Calculated properties

[revPBE+D3(BJ)] tetragonal silicon disulfide [I-42d], (001) in-plane biaxial strain of +0.8% (remark: doubtful: it relaxed to a cell whose proportions differ from the given one's by over 8%): strain-induced change in total energy = 0.201 meV per atom, mean in-plane stress (negative in compression) = 0.200 GPa
[PET-OMAD-S (machine-learned potential)] orthorhombic TiHfSi4 [Amm2], (010) in-plane biaxial strain of -1%: strain-induced change in total energy = 2.064 meV per atom, mean in-plane stress (negative in compression) = -2.258 GPa
[PET-OMAD-S (machine-learned potential)] rhombohedral Zn5S4Se [R3m], uniaxial strain ε = -0.75% along [11-20]: strain-induced change in total energy = 0.312 meV per atom, σ (uniaxial, tension positive) = -0.675 GPa
[MACE-MPA-0 (machine-learned potential)] Ga6AlSb7 [Imm2], +0.5% biaxial strain in the (001) plane: strain-induced change in total energy = 0.305 meV per atom, mean in-plane stress (negative in compression) = 0.325 GPa
[DFT-PBEsol] monoclinic Al4NPAs2 [Cm], (001) in-plane biaxial strain of -3%: strain-induced change in total energy = 14.68 meV per atom, mean in-plane stress (negative in compression) = -4.321 GPa
[DFT-PBE] rhombohedral Pb2SSe [R-3m], (10-10) in-plane biaxial strain of +2.4%: strain-induced change in total energy = 8.256 meV per atom, mean in-plane stress (negative in compression) = 1.890 GPa
[DFT (LDA)] orthorhombic MoW3S8 [Pmm2], (010) in-plane biaxial strain of -3.6%: strain-induced change in total energy = 46.17 meV per atom, mean in-plane stress (negative in compression) = -12.94 GPa
[SevenNet-l3i5 (machine-learned potential)] rhombohedral SnHfZn2O6 [R3], uniaxial strain ε = -1.5% along [0001]: strain-induced change in total energy = 1.379 meV per atom, σ (uniaxial, tension positive) = -2.468 GPa
[SevenNet-0 (machine-learned potential)] orthorhombic CrTi2N3 [Immm], (001) in-plane biaxial strain of +1.6%: strain-induced change in total energy = 5.067 meV per atom, mean in-plane stress (negative in compression) = 5.560 GPa
[GFN1-xTB (tight binding)] rhombohedral Al5P3As2 [R3m], uniaxial strain ε = +1% along [0001]: strain-induced change in total energy = 0.761 meV per atom, σ (uniaxial, tension positive) = 1.128 GPa
[SevenNet-0 (machine-learned potential)] monoclinic Au2Sc3CsTe6 [C2/m], uniaxial strain ε = +1.5% along [010]: strain-induced change in total energy = 0.722 meV per atom, σ (uniaxial, tension positive) = 0.492 GPa
[PET-OMAD-S (machine-learned potential)] rhombohedral In3Sc4N7 [R-3m], (0001) in-plane biaxial strain of -2%: strain-induced change in total energy = 13.08 meV per atom, mean in-plane stress (negative in compression) = -9.130 GPa
[rigid-ion Morse (force field)] orthorhombic GeSiO4 [Cmmm], uniaxial strain ε = +1% along [100]: strain-induced change in total energy = 0.924 meV per atom, σ (uniaxial, tension positive) = 3.291 GPa
[SevenNet-0 (machine-learned potential)] orthorhombic NiPtSi2 [Pmn21], uniaxial strain ε = -0.5% along [010]: strain-induced change in total energy = 0.111 meV per atom, σ (uniaxial, tension positive) = -0.507 GPa
[PET-OMAD-S (machine-learned potential)] HfGeSi2O8 [Pmmm], +3.6% uniaxial strain along [100], other dimensions held: strain-induced change in total energy = 18.52 meV per atom, σ (uniaxial, tension positive) = 16.73 GPa
[PET-MAD-S 1.6 (machine-learned potential)] rhombohedral MgGaAlO4 [R3m], +2.4% biaxial (11-20) strain at constant perpendicular cell length: strain-induced change in total energy = 14.27 meV per atom, mean in-plane stress (negative in compression) = 8.758 GPa
[PET-OMAD-S (machine-learned potential)] cubic lanthanum dihydride, uniaxial strain ε = +0.75% along [001]: strain-induced change in total energy = -0.221 meV per atom, σ (uniaxial, tension positive) = -0.602 GPa
[PET-MAD-S 1.6 (machine-learned potential)] rhombohedral InScB2O6 [R-3], +2.4% axial strain along [1-100] at fixed cross-section: strain-induced change in total energy = 5.794 meV per atom, σ (uniaxial, tension positive) = 7.388 GPa
[PET-OMat-S (machine-learned potential)] TiTaRu2 [P4/mmm], +2% uniaxial strain along [001], other dimensions held: strain-induced change in total energy = 5.303 meV per atom, σ (uniaxial, tension positive) = 5.537 GPa
[PET-OMat-S (machine-learned potential)] monoclinic GaInS3 [C2/m], (100) in-plane biaxial strain of -2%: strain-induced change in total energy = 3.083 meV per atom, mean in-plane stress (negative in compression) = -1.193 GPa
[PET-OMat-S (machine-learned potential)] orthorhombic Zr2HfN3 [Immm], +2% biaxial (100) strain at constant perpendicular cell length: strain-induced change in total energy = 15.94 meV per atom, mean in-plane stress (negative in compression) = 10.27 GPa
[DFT (LDA)] tetragonal lead titanate [P4mm], +3.6% biaxial (100) strain at constant perpendicular cell length: strain-induced change in total energy = 22.17 meV per atom, mean in-plane stress (negative in compression) = 7.661 GPa
[Stillinger-Weber (force field)] molybdenum ditelluride, sheet, -1% in-plane biaxial strain: strain-induced change in total energy = 2.500 meV per atom, mean in-plane 2D stress (positive = tensile) = -1.107 N/m
[DFT (LDA)] Ag5CuSn6 [P-3m1], -1.5% biaxial strain in the (0001) plane (remark: doubtful): strain-induced change in total energy = 5.152 meV per atom